{"formula": "Ba2CeRuO6", "sg": "Fm-3m", "xc": "r²SCAN", "net magnetic moment μ [μB/atom]": 0.2}
{"formula": "SnCr2MgO6", "sg": "R3, No. 146", "xc": "PBEsol", "net magnetic moment μ [μB/atom]": 0.6}
{"formula": "Cu3BaO4", "sg": "Cmmm, No. 65", "xc": "LDA+U", "net magnetic moment μ [μB/atom]": 0.0}
{"formula": "hexagonal FeGe", "case": "-1.5% biaxial strain in the (10-10) plane", "xc": "r²SCAN", "net magnetic moment μ [μB/atom]": 1.1, "observed": "unstrained FeGe (B20, P213): saturation moment per atom = 0.5 μB (bulk, field-saturated helimagnet)"}
{"formula": "hexagonal SnMn3", "xc": "HSE06", "net magnetic moment μ [μB/atom]": 3.2}
{"formula": "Rh4Fe3Ge", "sg": "P4/mmm, No. 123", "case": "at 8 GPa", "xc": "vdW-DF2", "net magnetic moment μ [μB/atom]": 1.5}
{"formula": "La2CoAg3Si4", "sg": "C222", "xc": "r²SCAN", "remark": "not the ground state", "net magnetic moment μ [μB/atom]": 0.2}
{"formula": "FeAuF6", "sg": "R-3", "xc": "r2SCAN+rVV10", "net magnetic moment μ [μB/atom]": 0.4}
{"formula": "Fe2Co3Ge", "sg": "P-3m1", "case": "-1% uniaxial strain along [0001]", "xc": "MS-PBEl", "net magnetic moment μ [μB/atom]": 1.8}
{"formula": "Fe3Cd2Si", "sg": "R-3m, No. 166", "case": "+2.4% biaxial strain in the (0001) plane, other dimensions held", "xc": "r²SCAN", "net magnetic moment μ [μB/atom]": 1.3}
{"formula": "Ni7Ag", "sg": "Fm-3m", "xc": "PBEsol+SOC", "net magnetic moment μ [μB/atom]": 0.5}
{"formula": "Cu5W", "sg": "R32, No. 155", "case": "on the lattice of WPt5", "xc": "vdW-DF-cx", "net magnetic moment μ [μB/atom]": 0.0}
{"formula": "B2 AlFe", "xc": "LDA", "net magnetic moment μ [μB/atom]": 0.3}
{"formula": "AlFeBiLaO6", "sg": "R3, No. 146", "xc": "rMGGAC", "remark": "not the ground state", "net magnetic moment μ [μB/atom]": 0.5}
{"formula": "MnSr2O3", "sg": "Immm, No. 71", "case": "+0.5% uniaxial strain along [010]", "xc": "PBEsol", "net magnetic moment μ [μB/atom]": 0.5}
{"formula": "Mn2OSe", "sg": "P3m1, No. 156", "case": "at 1 GPa", "xc": "PBEsol", "net magnetic moment μ [μB/atom]": 0.8}
{"formula": "MoCs2F5", "sg": "P4/mmm, No. 123", "case": "-1.5% biaxial strain in the (001) plane", "xc": "HLE17", "remark": "not the ground state", "net magnetic moment μ [μB/atom]": 0.4}
{"formula": "FeSi2", "sg": "I4/mcm, No. 140", "xc": "r2SCAN+rVV10", "remark": "not the ground state", "net magnetic moment μ [μB/atom]": 0.4}
{"formula": "θ-MnN", "case": "+2.4% biaxial strain in the (001) plane", "xc": "LDA", "net magnetic moment μ [μB/atom]": 0.0}
{"formula": "Ni2FeMgC", "sg": "P4/mmm, No. 123", "xc": "MS-PBEl", "net magnetic moment μ [μB/atom]": 0.4}
{"formula": "Ti2VSe4Te2", "sg": "C2/m, No. 12", "xc": "r2SCAN+SOC", "net magnetic moment μ [μB/atom]": 0.2}
{"formula": "MoCs2OCl5", "sg": "I4mm, No. 107", "xc": "TASK", "net magnetic moment μ [μB/atom]": 0.1}
{"formula": "Co2TaMg", "sg": "P4/mmm, No. 123", "case": "+1.6% biaxial strain in the (001) plane", "xc": "r2SCAN+rVV10", "net magnetic moment μ [μB/atom]": 0.3}
{"formula": "Co2La2GeSi", "sg": "P4mm, No. 99", "xc": "r²SCAN", "net magnetic moment μ [μB/atom]": 0.2}